Tungsten substituting for aluminum in Al3Zr (I4/mmm) (Al site (4e) in the ZrAl3-type structure) was studied in PBEsol + defect scattering theory (remark: not checked against measurements), where its Δρ0,avg/c in the dilute limit equals 48.1 μΩ cm per at.%.
A substitutional phosphorus impurity in Ta (Im-3m) was studied in LAK + defect scattering theory, where its residual resistivity increase per at.% of defects, dilute limit equals 6.32 μΩ cm per at.%.